First-principles data

At the r2SCAN+rVV10 on rescaled r2SCAN geometries level, F bound to the C vacancy in tantalum hemicarbide (Ta2C) [P-3m1] (nearest neighbors of F: 6 Ta) (remark: not checked against measurements) shows a binding energy of interstitial F to the vacancy (positive if they attract, without zero-point energy) of 1.05 eV and a binding energy of interstitial F to the vacancy (positive if they attract, with zero-point energy from r2SCAN) of 1.11 eV.